* Ca₂Cd₃Cu₂ [C2/m], (001) in-plane biaxial strain of -0.8%: BLYP calculated E_gap 0.00 eV